Calculated properties

Sr4Au2AsP [P2/m] / PET-MAD-S 1.6+D3(BJ) (machine-learned potential) / formation energy: -1.0 eV per atom
ZrTiZn2Cu2In2 [No. 115] / DFT (r2SCAN) / density: 7.940 g/cm³ / average nearest-neighbour interatomic distance: 2.746 Å / lattice parameter a: 4.518 Å / c: 6.421 Å / mean Zn-site bond distance (CN = 14): 2.955 Å